cubic Sr$_3$Ta$_4$O$_{12}$ in No. 204 by r²SCAN => calculated density 7.68 g/cm3, formation energy ΔE$_{cp}$ relative to the most competing phases 26 meV atom⁻¹, cohesive energy E$_c$ 6.98 eV atom⁻¹, Fermi-level density of states 0.18 per eV per atom
FeB-type TiSi by r²SCAN => calculated density 4.28 g/cm3, formation energy ΔE$_{cp}$ relative to the most competing phases -45 meV atom⁻¹, cohesive energy E$_c$ 5.47 eV atom⁻¹, Fermi-level density of states 0.24 per eV per atom; vs measured: density 4.21 g/cm³ (X-ray)
orthorhombic Hf$_3$Ta$_5$C$_4$ in No. 26 by r²SCAN => calculated density 14.09 g/cm3, formation energy ΔE$_{cp}$ relative to the most competing phases 72 meV atom⁻¹, cohesive energy E$_c$ 8.11 eV atom⁻¹, Fermi-level density of states 0.45 per eV per atom
orthorhombic HgCd$_2$ZnS$_4$ in No. 31 by r²SCAN => calculated density 5.37 g/cm3, formation energy ΔE$_{cp}$ relative to the most competing phases 14 meV atom⁻¹, cohesive energy E$_c$ 2.68 eV atom⁻¹